First-principles data

CrNa<sub>3</sub>F<sub>5</sub> (Cm) by r²SCANh -> calculated band gap 3.03 eV
GeS2 (C2) by HSE06 hybrid DFT -> calculated band gap 3.88 eV [experimental value: GeS2 (amorphous): optical gap 3.15 eV]